Computed values

hybrid DFT (HSE06) predicts that stannite-type AZTS has a volume of 23.2 Å³ per atom.

SevenNet-0 (machine-learned potential) predicts that As1 Ba1 Ga1 Rh2 [I4mm] (-0.5% biaxial strain in the (100) plane) (remark: without LO-TO splitting) has a maximum zone-center phonon frequency (no LO-TO splitting) of 225 1/cm.

hybrid DFT (HSE06) gives Li1 Rb1 Te1 [P4/nmm] a volume of 32.4 Å³ per atom.

DFT (r2SCAN) gives Hf1 N3 Nb1 Ti1 [I4mm] a volume of 10.8 Å³ per atom.